{"compound": "Ca2PbSnTe4", "space_group": "R-3m", "method": "r2SCAN", "volume [Å³/atom]": 33.4}
{"compound": "V3GaC2", "space_group": "P63/mmc", "method": "r2SCAN", "volume [Å³/atom]": 10.8}